Calculated properties

Ba$_{2}$YPaO$_{6}$ [Fm$\bar{3}$m, cubic] by r2SCAN meta-GGA -> shear modulus 65 GPa, modulus of elasticity 167 GPa
alpha-NaFeO2-type SrHfN2 [R-3m] by r2SCAN+rVV10 -> shear modulus 126 GPa, modulus of elasticity 304 GPa
La$_{2}$ZnO$_{4}$ [Cmce, orthorhombic] by r2SCAN meta-GGA -> shear modulus 63 GPa, modulus of elasticity 163 GPa
Er2MgSi2 [P4/mbm] by r2SCAN meta-GGA -> shear modulus 68 GPa, modulus of elasticity 162 GPa
FeCoB2 [P21/m] by r2SCAN meta-GGA -> shear modulus 158 GPa, modulus of elasticity 396 GPa
Zr$_{2}$IrZn [Fm$\bar{3}$m, cubic] by r2SCAN meta-GGA -> shear modulus 20 GPa, modulus of elasticity 58 GPa
MnCo$_{2}$Ga$_{8}$ [Cmmm, orthorhombic] by r2SCAN meta-GGA -> shear modulus 54 GPa, modulus of elasticity 135 GPa
AuCu3-type YSn$_{3}$ [Pm$\bar{3}$m, cubic] by r2SCAN meta-GGA -> shear modulus 18 GPa, modulus of elasticity 49 GPa
Zr$_{2}$Ga$_{3}$ [Fdd2, orthorhombic] by r2SCAN meta-GGA -> shear modulus 75 GPa, modulus of elasticity 187 GPa
La$_{4}$Ga$_{3}$Ge [Pmm2, orthorhombic] by r2SCAN meta-GGA -> shear modulus 31 GPa, modulus of elasticity 79 GPa
InAl$_{2}$N$_{3}$ [Cmc2$_{1}$, orthorhombic] by r2SCAN+rVV10 -> shear modulus 103 GPa, modulus of elasticity 261 GPa
rock salt lanthanum monoxide by r2SCAN meta-GGA -> shear modulus 66 GPa, modulus of elasticity 170 GPa
AgCdAlTe$_{3}$ [Cm, monoclinic] by r2SCAN meta-GGA -> shear modulus 15 GPa, modulus of elasticity 42 GPa
zinc cyanamide [I$\bar{4}$2d, tetragonal] by r2SCAN meta-GGA -> shear modulus 24 GPa, modulus of elasticity 65 GPa
CuCdGaS$_{3}$ [Cm, monoclinic] by r2SCAN meta-GGA -> shear modulus 28 GPa, modulus of elasticity 74 GPa
CdTeI [C2/m, monoclinic] by r2SCAN+rVV10 -> shear modulus 7 GPa, modulus of elasticity 19 GPa